Simulation summary

CoGe6NiRu (C2/c) by MACE-MPA-0 (machine-learned potential) => K_0 124 GPa
C5HfMo2Ta2 (C2/m), under +4.5% shear between [100] and [010] by GGA-PBEsol => average DOS within approximately ±0.2 eV of the Fermi level 0.314 states/eV per atom
Li2NbO6Ta (R3), at the lattice parameters of Li2NbBiO6 by HSE06@PBE => calculated minimum vertical band gap 6.054 eV
Cs4InP4V (I222) by MACE-MPA-0 (machine-learned potential) (remark: without LO-TO splitting) => highest phonon wavenumber at q = 0 (without LO–TO splitting) 332 cm⁻¹